First-principles data

r²SCAN+rVV10 run on LiPd(IO3)4 in P-1, #2 finished: hole DOS effective mass = 12 m_e, effective valence band density of states (300 K) = 1.1e+21 cm⁻³, splitting between the top valence band and the next same-spin band = 0.63 eV